Computed values

Na3Li5Si2O8 in I4_1; DFT-r2SCAN; mass per unit volume: 2.50 g/cm^3; energy relative to competing phases: 25 meV per atom; crystal binding energy relative to isolated atoms: 4.85 eV per atom
PtGeS in Pmn2_1; DFT-r2SCAN (remark: without LO-TO splitting); ω_max(Γ): 362 cm⁻¹
Ca3NbON3 in R3m, temperature: 600, bands: hse06, doping: 21; Boltzmann transport at a constant relaxation time (r²SCAN's bands fitted to HSE06's, with spin-orbit coupling); thermopower at 600 K for hole doping of 10²¹ cm⁻³ within the constant scattering time approximation: 108 μV K⁻¹; hole conductivity effective mass at p = 10²¹ cm⁻³ and 600 K: 2.48 m_0; Nv*K* (p = 10²¹ cm⁻³, T = 600 K): 0.7; p-type power factor maximised over carrier concentration at 600 K for a 10 fs scattering time: 13.8 μW/(cm K²); p-type PF_max (best axis, 600 K, τ = 10 fs): 14.5 μW/(cm K²); thermoelectric power factor (PF) anisotropy ratio, best/worst axis, with hole doping optimised for the best axis (T = 600 K): 1.1
Li2BaTiSe4 in I-42m; DFT-r2SCAN; formation energy from the elements: -1.6 eV per atom
K2MgCl4 in I4/mmm; DFT-HSE06; computed VBM–CBM gap: 6.4 eV
K2HgSnTe4 in I-42m; DFT-HSE06; computed VBM–CBM gap: 1.3 eV
TlHCl2 in I4/mcm; DD-RSH-CAM with spin-orbit coupling; computed Eg^dir − Eg (DD-RSH-CAM): 0.00 eV
Ca2Pt2Ga in Immm; DFT-r2SCAN; formation energy from the elements: -1.0 eV per atom